Simulation summary

TiV2Ru2(215) [I4/mmm] / DFT (r2SCAN) / work function: 3.96 eV
Ni3PdSi4(012) [P2_1/m], no spin / DFT (r2SCAN) / surface energy: 1.54 J/m²
KTiO(OH)3 [R-3c] / hybrid DFT (HSE06) / calculated band gap: 6.74 eV
Cu2ZnSnTeSe3 [Cm] / the study of doping limits (r2SCAN+rVV10, against HSE06's band edges) / n-type doping limit below the conduction-band bottom: 0.26 eV / p-type doping limit above the valence-band top: -0.14 eV / lower doping limit: -0.14 eV
La3Bi5O12 [I-43m] / DD-RSH-CAM with spin-orbit coupling / calculated band gap: 4.70 eV
CaAgSF [Pccm], Na at the Ca position / the study of a defect (r2SCAN, against HSE06's band edges) / defect's formation energy in mid-gap, under the growth that favours it: -0.21 eV
Sr4Mg3(114) [I4/mmm] / DFT (r2SCAN) / work function: 2.64 eV
TaOsIr2 [Cmcm] / DFT (r2SCAN) / shear modulus: 203 GPa / Young's modulus: 510 GPa